DFT results

Ca6CuPtAu (P312)
functional: DFT-LDA
remark: doubtful: it includes the strain energy of another functional's geometry
excess enthalpy over a mechanical mixture of P-31m Ca6Pt2Au and P-31m Ca6Cu2Au: -6.415 meV per atom